Within r2SCAN, the (001) SSe₄Si₅Ti₅ surface (P4/n) is found to have an E_surf of 0.13 J m⁻².

Within HSE06, Ge₂Na₂O₇Zr (P1̄) is found to have a calculated energy band gap of 5.71 eV.

Within PBEsol, CN₂Nb₄ (I4/mmm) is found to have an elastic shear modulus of 158 GPa and a Young modulus of 399 GPa.

LaNaO₆Zr₂ (Pmc2₁) was studied in HSE06, where its calculated energy band gap equals 5.80 eV.